{"formula": "GaAl5N3P3", "sg": "P3m1", "case": "Sn substituting for P (next to 4 Al), 1 in 12", "xc": "LDA", "remark": "doubtful", "total spin magnetic moment of the cell [μB]": 0.001, "maximum local spin moment [μB]": 0.000}
{"formula": "plattnerite (lead(IV) oxide)", "case": "strontium on the lead site (SrPb), substitution level 1/8", "xc": "MS0", "total spin magnetic moment of the cell [μB]": 2.074, "maximum local spin moment [μB]": 0.467}
{"formula": "AlCoBe4", "sg": "F-43m", "case": "neutral cobalt vacancy (VCo), 48-site supercell", "xc": "BLYP", "remark": "doubtful: the moment doesn't fit the electron count, so bands are partly filled on this k-mesh", "total spin magnetic moment of the cell [μB]": 0.554, "maximum local spin moment [μB]": 0.078}
{"formula": "AgScNa2Cl6", "sg": "R3", "case": "neutral chlorine vacancy (VCl) (site 1 of 2), 30-site supercell", "xc": "PBEsol", "remark": "doubtful", "total spin magnetic moment of the cell [μB]": 1}
{"formula": "AlIn6As2Sb5", "sg": "Cm", "case": "neutral antimony-on-indium antisite (SbIn) (site 5 of 6), 42-site supercell", "xc": "r²SCAN", "remark": "doubtful", "total spin magnetic moment of the cell [μB]": 0.216, "maximum local spin moment [μB]": 0.034}
{"formula": "Pd3CaBa2O6", "sg": "Fmmm", "case": "antimony on the palladium site (SbPd) (site 2 of 2), substitution level 1/6", "xc": "r²SCAN", "total spin magnetic moment of the cell [μB]": 1, "maximum local spin moment [μB]": 0.652}
{"formula": "K2Li4AsSb", "sg": "Pmm2", "case": "Si substituting for Sb, 1 in 4", "xc": "r²SCAN", "total spin magnetic moment of the cell [μB]": 1, "maximum local spin moment [μB]": 0.322}
{"formula": "ordered Mg0.375Cd0.25Zn0.375O", "sg": "Pm", "case": "neutral magnesium vacancy (VMg) (site 3 of 3), 32-site supercell", "xc": "PBEsol", "total spin magnetic moment of the cell [μB]": 2, "maximum local spin moment [μB]": 0.405}
{"formula": "RhIr2Cr", "sg": "I-4m2", "case": "neutral chromium-on-iridium antisite (CrIr) (site 1 of 2), 32-site supercell", "xc": "r²SCAN", "remark": "doubtful", "total spin magnetic moment of the cell [μB]": 16.96, "maximum local spin moment [μB]": 2.776}
{"formula": "NiMg5O6", "sg": "C2/m", "case": "neutral magnesium vacancy (VMg) (site 1 of 3), 36-site supercell", "xc": "PBEsol", "remark": "doubtful: the cell isn't fully relaxed", "total spin magnetic moment of the cell [μB]": 4, "maximum local spin moment [μB]": 1.220}
{"formula": "silver tricyanomethanide", "sg": "Cm", "case": "cobalt on the silver site (CoAg), substitution level 1/4", "xc": "LDA", "total spin magnetic moment of the cell [μB]": 2, "maximum local spin moment [μB]": 1.855}
{"formula": "trirutile-type Bi2MgO6", "case": "cobalt on the bismuth site (CoBi), substitution level 1/8", "xc": "r2SCAN-L", "total spin magnetic moment of the cell [μB]": 2.074, "maximum local spin moment [μB]": 1.018}